Al2Ga2W2Si in C2/m; DFT (r2SCAN); bulk modulus 170 GPa
MnGeSi2N5 in Cm; DFT (r2SCAN); formation energy -0.69 eV/atom